Calculated properties

otherwise H-covered Si(110), band of the Si-H stretch of SiH bonded to three Si (2 modes per cell) at the reacting site after the step SiH3Cl(g) → SiH3* + Cl* (at two bonded surface atoms (bare Si and bare Si)), 1.3 nm² cell / DFT-PBEsol (remark: not checked against measurements; the product may have lower forms) / out-of-plane IR intensity per cell 10 km/mol